DFT results

initially bare amorphous HfO2, then modified (O replaced by 2 F: 0.8 per nm²), recoil ejection of F from the surface, kick along the outward normal to the F atom, which has 2 F-Hf bonds to the surface and lies 0.57 Å below the highest atom, 1.19 nm² cell at 0 K, one trajectory after a recoil of 9.467 eV by r2SCAN molecular dynamics (remark: the fragment may still share charge with the slab where its flight was stopped; a learned potential made the glass) -> normal kinetic energy of the F atom at 5.58 fs 8.62 eV, normal kinetic energy of the F atom at 11.57 fs 7.09 eV, normal kinetic energy of the F atom at 17.05 fs 5.83 eV, normal kinetic energy of the F atom at 24.31 fs 4.57 eV, normal kinetic energy of the F atom at 32.37 fs 3.61 eV, normal kinetic energy of the F atom at 41.22 fs 2.93 eV